Q: What does r2SCAN give for Mo diffusion in the Cu bulk (remark: this method missed its lab check)?
A: The E$_m$(Mo_Cu–V_Cu) is 0.86 eV.

Q: What does PBEsol give for the band of the skeletal bend at CH bonded to two C and Hf (mixed with the bend of CH bonded to two C and Hf; skeletal bend at Hf bonded to five C and three O; the higher in wavenumber of 2 such; 2 modes per cell) at the reacting site before the step O-Hf(C5H5)(OH)2* + H2O → O-Hf(OH)3* + CpH (earlier: HfCp(NMe2)3 binds at O-H and loses NMe2 as HNMe2, then H2O replaces the grafted group's NMe2 with OH, releasing HNMe2 (twice)) on hydroxylated (101) face of α-cristobalite SiO$_2$ with 4.9 OH nm⁻² present as single silanols (simulation cell of 1.6 nm²) (remark: not checked against measurements; rough, from few k-points)?
A: The per-cell infrared absorption intensity summed over x and y in the surface plane is 0.9 km/mol.

Q: What does HISS give for an O vacancy with added NH near the interface of SiO2 on the polar faces of 4H-SiC (model 3) (a-SiO$_2$, 0.8 Å from interface 1 with the Si-terminated (0001) face of 4H-SiC) (remark: one site in one model; the passivant doesn't stay bonded at the defect; includes a wider rearrangement of the stack; its rebonding leaves an atom further out short of a bond; not checked against measurements)?
A: The binding energy (positive if bound) relative to a free NH radical, charge +2 before and after is 5.23 eV.

Task: estimate the PBEsol ΔSCF on HSE06 geometries result for an O atom (bonded to 3 Al at 1.74 to 1.84 Å; 2.9 Å from the defect's centre; 1.6 Å into the amorphous Al2O3 from the interface) at an O vacancy with added 2 F (charge 0; 0.7 Å into the amorphous In3GaZn2O8 from the interface) in a stack of amorphous Al2O3 on amorphous In3GaZn2O8 (remark: atoms' shifts narrowly missed their lab check; one small model of the interface).
Answer: O 1s binding energy shift relative to the average inside the defect-free amorphous Al$_2$O$_3$ 0.07 eV, ΔE$_{init}$(O 1s) relative to the mean binding energy inside defect-free a-Al$_2$O$_3$ -0.07 eV and final-state relaxation component of the oxygen 1s photoemission shift from the average line inside the amorphous Al$_2$O$_3$ before the defect is introduced 0.14 eV

Q: What does rev-vdW-DF2 give for the transition state for diffusion of H into the Si-terminated C49-TiSi2(021) surface (axes a < c < b, the most weakly bound atom of an adsorbed layer of 9.8 H atoms/nm² (8 per cell), with the others left on the surface, between its most stable site on the surface and that up to 2.37 Å deep) (remark: the real surface would probably be partly covered by its own adatoms)?
A: The z(H) − z(top atoms of clean surface) is -1.41 Å, the shortest H–Si distance is 1.63 Å, the shortest H–Ti distance is 1.83 Å, the distance from the H atom to its nearest H neighbor is 1.86 Å, the nearest-neighbor H–H distance between this atom and the rest of the layer is 1.86 Å and the Bader charge on H is -0.63 e.

Q: What does r2SCAN molecular dynamics give for the recoil ejection of O from the surface of initially clean Al(100) with 6.3 O atoms added per nm² (outermost O atom with 3 O-Al bonds to the surface, 11.14 eV recoil along the outward surface normal, 1.27 nm² cell, 0 K, single trajectory)?
A: The potential energy gain after 4.72 fs is 1.15 eV, the potential energy gain after 9.95 fs is 3.72 eV, the potential energy gain after 15.13 fs is 5.77 eV, the potential energy gain after 22.81 fs is 7.22 eV, the potential energy gain after 32.21 fs is 8.11 eV and the potential energy gain after 41.24 fs is 8.59 eV.

Q: What does r2SCAN+rVV10 give for a shorted capacitor of tetragonal (P4mm) BaTiO3 (001) between Pt(001) electrodes (25 cation planes thick, ending in BaO, fcc Pt strained to fit the film, abrupt single-domain model, at the interface that the polarization points away from) (remark: not checked against measurements)?
A: The distance between the film's outermost cation plane and the first electrode plane is 2.67 Å, the Δz$_{buckling}$ (first electrode layer) is 0.45 Å, the net Bader charge on the half of the electrode adjacent to the interface is -0.03 e/nm², the average net charge on the film's outermost oxygen atoms from Bader analysis is -1.18 e and the largest outward offset of the film's O from its terminal cation layer is 0.34 Å.

Task: estimate the ωB97M-V with measured sublimation enthalpies result for the reaction Rh(acac)3(g) + 69/4 O2(g) → Rh(s) + 15 CO2(g) + 21/2 H2O(g) (acac: acetylacetonate) (remark: this method missed its lab check).
Answer: reaction enthalpy ΔH at T = 298 K -74.57 eV

Q: What does PBEsol on HSE06 geometries give for C on O's site next to Sc on Hf's site in monoclinic HfO2 in P21/c (charge 0, spin 1/2, on the O site with 3 Hf at a mean 2.08 Å, about C1 symmetry, nucleus: Sc with 6 O at 2.11 to 2.22 Å and 1 C at 2.29 Å, part of the defect, 2.29 Å from the atom with the most spin)?
A: The site spin magnetisation (Voronoi-cell integration) is 0.011 electrons.

Q: What does r2SCAN on HSE06 geometries give for a pair made of a substitutional Ga impurity at the Zr site and a substitutional N impurity at the O site ($\mathrm{Ga_{Zr}}$–$\mathrm{N_{O}}$) in baddeleyite (zirconium dioxide) (charge -1, spin 1/2, on the O site with 3 Zr at a mean 2.09 Å, about C1 symmetry, nucleus: Zr with 6 O at 2.04 to 2.27 Å and 1 N at 2.20 Å, 2.2 Å from the atom with the most spin) (remark: this charge is never the stable one; the isotropic part lacks core polarization; in a test radical the isotropic part was over 25% off the all-electron value)?
A: The ⁹¹Zr dipolar hyperfine term T (A∥ = a$_{iso}$ + 2T) is -0.99 MHz.

Task: estimate the LAK on r2SCAN geometries result for an In atom (bonded to 5 O; 3.90 Å from the defect) at an O vacancy with one H 2.5 Å away (charge -1; as H on metal; the missing O was bonded to 2 Ga and 1 Zn; the metals nearest to the vacant site are Ga at 1.4 Å, Zn at 1.6 Å, Ga at 2.9 Å, Ga at 3.4 Å and Zn at 3.4 Å) in non-crystalline In–Ga–Zn oxide with [In]:[Ga]:[Zn] = 2:3:1 (remark: such values missed their lab check, which had only other elements; a learned potential made the glass; metals trap two of the electrons, and in HSE06 such forms are almost never as stable as charge +1).
Answer: ¹¹⁵In nuclear quadrupole coupling constant (C_Q) 123 MHz

Task: estimate the optB86b-vdW on r2SCAN geometries result for vacancy-assisted Y migration in Ti$_2$CN in I4$_1$/amd, No. 141 (ordered alloy, substitutional on the Ti site, paired with a Ti vacancy) (remark: the same calculation in r2SCAN missed its lab check).
Answer: activation energy of diffusion at a fixed vacancy concentration 4.26 eV

Task: estimate the r2SCAN result for an O atom (bonded to 1 In and 2 Ga; 2.51 Å from the defect) at an O vacancy holding one H (charge -1; as H on metal; the missing O was bonded to 1 In, 1 Ga and 1 Zn; nearest metals Ga at 1.5 Å, Zn at 1.7 Å, In at 2.3 Å, Zn at 3.0 Å and Zn at 3.3 Å) in amorphous InGaZnO4 of low density (5.24 g/cm³) (remark: such values missed their lab check; a learned potential made the glass; it may ionize in a larger cell; metals trap two of the electrons, and in HSE06 such forms are almost never as stable as charge +1).
Answer: ¹⁷O quadrupole coupling C_Q (eQV_zz/h) 6.08 MHz and electric field gradient asymmetry parameter 0.27

Task: estimate the r2SCAN+rVV10 result for the reaction N-TiF3* + NH3 → N-TiF2(NH2)* + HF (co-reactant's ligand exchange; following N-H* + TiF4 → N-TiF3* + HF; the grafted Ti is bonded to one N of the surface) on TiN(111), with a full layer of NH in the places of the next N (0.93 nm² cell).
Answer: d(Ti-N) of the new bond, product 1.91 Å

Q: What does r2SCAN+rVV10 give for the band of the symmetric C-H stretch of CH3 bonded to Si (3 modes per cell) at the reacting site after the step SiMe3(NMe2) → SiMe3* + NMe2* on θ_O = 0.5 ML on Mo(110), threefold hollow sites, (2×1) (simulation cell of 1.1 nm²) (remark: such values missed their lab check in r2SCAN+rVV10; the product may have lower forms)?
A: The lower end of the band's harmonic frequency range is 2998 cm⁻¹ and the max. harmonic freq. in the band is 3019 cm⁻¹.

Q: What does r2SCAN give for a pair made of a substitutional Li impurity at the Ga site and a substitutional S impurity at the N site ($\mathrm{Li_{Ga}}$–$\mathrm{S_{N}}$) in gallium(III) nitride (N↑ − N↓ equivalent to 1 μB at q = 0 and 0 μB at q = -1) (remark: such values missed their lab check)?
A: The effective vibrational energy ħΩ of the charge 0 state along the 0/-1 configuration coordinate is 25 meV, the lattice relaxation energy in charge state -1, starting from the relaxed structure of charge state 0 is 0.48 eV, the Huang–Rhys S of the final charge state -1 after a vertical transition at the geometry of charge state 0 is 9.8, the effective vibrational energy ħΩ of the charge -1 state along the 0/-1 configuration coordinate is 41 meV and the free-to-bound emission linewidth at 0 K (electron capture in charge state 0) is 0.42 eV.